DFT results

Q: What does WC give for SC16 GaAs in Pa-3?
A: The calculated energy of the lowest unoccupied state relative to the highest occupied state is 0.000 eV.

Q: What does HSE give for NaBaHfNbO6 in F-43m?
A: The calculated largest energy gap near the Fermi level is 3.830 eV and the calculated energy of the lowest unoccupied state relative to the highest occupied state is 3.830 eV.

Task: estimate the HSE result for InAlSb2 in R3m.
Answer: calculated largest energy gap near the Fermi level 1.030 eV and calculated energy of the lowest unoccupied state relative to the highest occupied state 1.030 eV

Task: estimate the PET-OMat-S (machine-learned potential) result for Sc_Nb (5-fold site) in Ba2Nb5O9 in P4/mmm (on 1 of 10 sublattice sites).
Answer: substitution energy -2.42 eV